DFT results

| Formula | Symmetry | Theory | Remark | Magnetization M [μB per atom] |
|---|---|---|---|---|
| ZrTi₂N₄ | R3̄m, No. 166 | r2SCAN meta-GGA | - | 0.00 |
| SrCrAsF | P4/nmm, No. 129 | r2SCAN meta-GGA | - | 0.00 |
| Li₅CdSnSb | R3m, No. 160 | r²SCAN+rVV10 | - | 0.00 |
| (C2HN3Cl2)(Cl2) | P-1 | r²SCAN+D4 | - | 0.00 |
| K₅Mo₁₁O₃₁ | Amm2, No. 38 | r2SCAN meta-GGA | the magnetic order is undecided | 0.01 |
| Ni₂ZrAl | P6₃/mmc, No. 194 | r2SCAN meta-GGA | - | 0.00 |
| Ti₂NiAl₄Si₂ | I4/mmm, No. 139 | r2SCAN meta-GGA | - | 0.00 |
| nickel carbodiimide | R3̄m, No. 166 | r2SCAN meta-GGA | - | 0.00 |
| BiGaSe₂ | R3̄m, No. 166 | r²SCAN+rVV10 | - | 0.00 |
| CsNb₄Br₁₁ | Pmma, No. 51 | r²SCAN+rVV10 | - | 0.00 |
| Ruddlesden-Popper K₃Co₂F₇ | - | r²SCAN+U | - | 0.00 |
| MgNi₂O₄ | I4₁/amd, No. 141 | r2SCAN meta-GGA | - | 0.29 |